Computed values

Within PET-OMAD-S (machine-learned potential), Hf2Nb2Zn in I4/mmm (remark: without LO-TO splitting) is found to have a highest zone-center phonon of 204 cm⁻¹.
Within PBEsol, CdAg₂SiSe₂Te₂ in #42 (remark: without LO-TO splitting) is found to have a highest zone-center phonon of 368 cm⁻¹.
Within PBEsol, YCoGa in P-62m (remark: without LO-TO splitting) is found to have a highest zone-center phonon of 204 cm⁻¹.
Pt₅Mo in #189 was studied in PET-OMat-S (machine-learned potential) (remark: without LO-TO splitting), where its highest zone-center phonon equals 178 cm⁻¹.
BiScS₃ in #11 was studied in PBEsol (remark: without LO-TO splitting), where its highest zone-center phonon equals 340 cm⁻¹.
AuPd₈Fe₂ in #12 was studied in PBEsol (remark: without LO-TO splitting), where its highest zone-center phonon equals 223 cm⁻¹.
Within PBEsol, VRh2 in Pnma (remark: without LO-TO splitting) is found to have a highest zone-center phonon of 261 cm⁻¹.
Within PET-OMat-S (machine-learned potential), Nb2MoGe6 in C222 (remark: without LO-TO splitting) is found to have a highest zone-center phonon of 260 cm⁻¹.